Computed values

Task: estimate the PBEsol result for BaPtInSn2 (Imm2) (remark: without LO-TO splitting).
Answer: highest Γ-point phonon frequency 179 1/cm

Q: What does r2SCAN give for TiGe (Pnma) (in the ZrGe lattice) (remark: without LO-TO splitting)?
A: The highest Γ-point phonon frequency is 217 1/cm.